Calculations on tetragonal La$_{2}$AgZn$_{4}$Al$_{3}$ (space group P$\bar{4}$m2, #115) with r2SCAN meta-GGA yield an interband ε2 (0.5 eV) of 70, an interband ε2 (0.75 eV) of 36, an interband ε2 (1 eV) of 25, an interband ε2 (1.25 eV) of 23, an interband ε2 (1.5 eV) of 23 and an interband ε2 (2 eV) of 21.
Calculations on orthorhombic Zr$_{2}$TaRu$_{3}$ (space group Cmmm, #65) with r2SCAN meta-GGA yield an interband ε2 (3 eV) of 22 and an interband ε2 (5 eV) of 15.
With r2SCAN meta-GGA, we obtain for tetragonal Zn$_{5}$In (space group P4/mmm, #123) an interband ε2 (0.5 eV) of 129, an interband ε2 (0.75 eV) of 99, an interband ε2 (1 eV) of 33, an interband ε2 (1.25 eV) of 17, an interband ε2 (1.5 eV) of 11 and an interband ε2 (2 eV) of 19.
With r2SCAN meta-GGA, we obtain for rhombohedral SrCu$_{3}$Se$_{3}$ (space group R$\bar{3}$, #148) an interband ε2 (0.5 eV) of 23, an interband ε2 (0.75 eV) of 9.2, an interband ε2 (1 eV) of 4.1, an interband ε2 (1.25 eV) of 0.75, an interband ε2 (1.5 eV) of 0.16 and an interband ε2 (2 eV) of 1.1.
Calculations on BaMgAu2Ga2 (space group P-3m1) with r2SCAN meta-GGA yield an interband ε2 (3 eV) of 14 and an interband ε2 (5 eV) of 4.6.
Calculations on Ti3VN (space group Pm-3m) with r2SCAN meta-GGA yield an interband ε2 (3 eV) of 17 and an interband ε2 (5 eV) of 5.4.
Calculations on monoclinic ScMg$_{5}$Pd$_{6}$ (space group P2/m, #10) with r2SCAN meta-GGA yield an interband ε2 (0.5 eV) of 86, an interband ε2 (0.75 eV) of 34, an interband ε2 (1 eV) of 18, an interband ε2 (1.25 eV) of 12, an interband ε2 (1.5 eV) of 11 and an interband ε2 (2 eV) of 10.
Calculations on FeCoRhGa (space group F-43m) with r2SCAN meta-GGA yield an interband ε2 (0.5 eV) of 27, an interband ε2 (0.75 eV) of 6.1, an interband ε2 (1 eV) of 2.7, an interband ε2 (1.25 eV) of 4.6, an interband ε2 (1.5 eV) of 15 and an interband ε2 (2 eV) of 40.
With r2SCAN meta-GGA, we obtain for AmZn5 (space group P6/mmm) an interband ε2 (3 eV) of 18 and an interband ε2 (5 eV) of 5.5.
With r2SCAN+rVV10, we obtain for orthorhombic Ba$_{3}$Pd$_{4}$Sb$_{4}$ (space group Pmmm, #47) an interband ε2 (0.5 eV) of 19, an interband ε2 (0.75 eV) of 16, an interband ε2 (1 eV) of 13, an interband ε2 (1.25 eV) of 9.0, an interband ε2 (1.5 eV) of 11 and an interband ε2 (2 eV) of 8.8.
Calculations on orthorhombic Y$_{2}$RhAgGa$_{4}$ (space group Amm2, #38) with r2SCAN meta-GGA yield an interband ε2 (3 eV) of 14 and an interband ε2 (5 eV) of 9.1.
With r2SCAN+rVV10, we obtain for monoclinic TiNbS$_{4}$ (space group C2/m, #12) an interband ε2 (0.5 eV) of 3.6, an interband ε2 (0.75 eV) of 7.4, an interband ε2 (1 eV) of 7.5, an interband ε2 (1.25 eV) of 9.3, an interband ε2 (1.5 eV) of 11 and an interband ε2 (2 eV) of 11.
With r2SCAN meta-GGA, we obtain for orthorhombic Pd$_{5}$Pt$_{6}$Cu (space group Immm, #71) an interband ε2 (0.5 eV) of 163, an interband ε2 (0.75 eV) of 79, an interband ε2 (1 eV) of 51, an interband ε2 (1.25 eV) of 38, an interband ε2 (1.5 eV) of 30 and an interband ε2 (2 eV) of 19.
With r2SCAN+rVV10, we obtain for hexagonal Sr$_{2}$CuAuSb$_{2}$ (space group P$\bar{6}$m2, #187) an interband ε2 (0.5 eV) of 6.1, an interband ε2 (0.75 eV) of 3.8, an interband ε2 (1 eV) of 4.0, an interband ε2 (1.25 eV) of 4.1, an interband ε2 (1.5 eV) of 4.5 and an interband ε2 (2 eV) of 23.
Calculations on orthorhombic La$_{2}$Rh$_{4}$Sb$_{3}$ (space group Cmce, #64) with r2SCAN meta-GGA yield an interband ε2 (0.5 eV) of 56, an interband ε2 (0.75 eV) of 37, an interband ε2 (1 eV) of 29, an interband ε2 (1.25 eV) of 28, an interband ε2 (1.5 eV) of 22 and an interband ε2 (2 eV) of 18.
Calculations on orthorhombic Ba$_{2}$Au$_{2}$In (space group Cmmm, #65) with r2SCAN meta-GGA yield an interband ε2 (0.5 eV) of 43, an interband ε2 (0.75 eV) of 33, an interband ε2 (1 eV) of 23, an interband ε2 (1.25 eV) of 16, an interband ε2 (1.5 eV) of 12 and an interband ε2 (2 eV) of 8.5.
With r2SCAN meta-GGA, we obtain for CaY2In (space group P4/mmm) an interband ε2 (0.5 eV) of 28, an interband ε2 (0.75 eV) of 30, an interband ε2 (1 eV) of 32, an interband ε2 (1.25 eV) of 28, an interband ε2 (1.5 eV) of 27 and an interband ε2 (2 eV) of 11.
Calculations on monoclinic Hg$_{4}$I (space group C2/m, #12) with r2SCAN+rVV10 yield an interband ε2 (0.5 eV) of 16, an interband ε2 (0.75 eV) of 14, an interband ε2 (1 eV) of 10, an interband ε2 (1.25 eV) of 9.4, an interband ε2 (1.5 eV) of 10 and an interband ε2 (2 eV) of 12.
With r2SCAN meta-GGA, we obtain for monoclinic MgZn$_{2}$Al$_{6}$ (space group C2/m, #12) an interband ε2 (3 eV) of 7.7 and an interband ε2 (5 eV) of 1.4.
With r2SCAN meta-GGA, we obtain for tetragonal LaMgRhGe$_{2}$ (space group I$\bar{4}$m2, #119) an interband ε2 (0.5 eV) of 38, an interband ε2 (0.75 eV) of 39, an interband ε2 (1 eV) of 30, an interband ε2 (1.25 eV) of 20, an interband ε2 (1.5 eV) of 17 and an interband ε2 (2 eV) of 16.
Calculations on ZrPt2Zn2 (space group P21/m) with r2SCAN meta-GGA yield an interband ε2 (3 eV) of 15 and an interband ε2 (5 eV) of 12.
With r2SCAN meta-GGA, we obtain for cubic Au$_{6}$SiBi$_{2}$ (space group Fm$\bar{3}$m, #225) an interband ε2 (3 eV) of 12 and an interband ε2 (5 eV) of 5.1.
Calculations on tetragonal SmMn$_{2}$Si$_{2}$ (space group I4/mmm, #139) with r2SCAN meta-GGA yield an interband ε2 (0.5 eV) of 20, an interband ε2 (0.75 eV) of 23, an interband ε2 (1 eV) of 19, an interband ε2 (1.25 eV) of 20, an interband ε2 (1.5 eV) of 18 and an interband ε2 (2 eV) of 17.
With r2SCAN meta-GGA, we obtain for NbP (space group I41md) an interband ε2 (3 eV) of 16 and an interband ε2 (5 eV) of 16.